formula & symmetry & method & formation enthalpy [eV atom⁻¹] \\
\hline
Hg3Zn3S2Se4 & P3m1 & PBEsol & -0.41 \\